Calculated properties

With r²SCAN, we obtain for Al at the Σ9 symmetric tilt GB in fcc Rh with boundary plane (114) and tilt axis [11̄0] (boundary loaded with 0.82 solute atoms per nm²) (remark: this method missed its lab check) a segregation energy from its most stable site in bulk Rh (negative if bound) (most stable site) of -0.18 eV. With RPBE, we obtain for B diffusion along the coincidence interface of Rh(111) with Ta-terminated WC-type TaN(0001) (16:13 surface unit cells, twist angle 13.9°, in-plane strain in TaN of 1.5% and 1.5%) (remark: the same calculation in r2SCAN missed its lab check; an idealized interface) a segregation energy from its most stable site in bulk Rh (negative if bound) of -0.28 eV. With GGA-PBEsol, we obtain for B diffusion along the Rh(111)/Ti(0001) coincidence interface (domain matching at 16:13 surface unit cells, 13.9° twist, Ti carrying strains of 1.6% and 1.6%) (remark: the same calculation in r2SCAN missed its lab check; an idealized interface; metastable, as the host can rebuild around the defect) a segregation energy from its most stable site in bulk Rh (negative if bound) of -0.30 eV. With RPBE+D4, we obtain for C diffusion along the coincidence interface of Rh(111) with two sheets of graphene (matched at 13:16 surface cells, rotated by 13.9°, graphene strained by -1.6% and -1.6%) (remark: the same calculation in r2SCAN missed its lab check; an idealized interface; its electronic state is unsure; its dispersion energy is unsure) a segregation energy from its most stable site in bulk Rh (negative if bound) of -0.36 eV. With r²SCAN, we obtain for Ca diffusion along the coincidence interface of Rh(111) with Al-terminated α-Al2O3(0001) (matched at 3:1 surface cells, rotated by 30°, Al2O3 strained by -2.2% and -2.2%) (remark: this method missed its lab check; an idealized interface; the cell's two interfaces act on each other across the thin layer) a segregation energy from its most stable site in bulk Rh (negative if bound) of -2.16 eV.